{"compound": "(010)-oriented HfPdSi2 surface", "space_group": "Pmc2_1, no. 26", "system": "d_slab = 7.0 Å", "method": "r2SCAN+rVV10+SOC", "remark": "doubtful: it includes the strain energy of another functional's geometry", "surface energy [J/m2]": 2.81}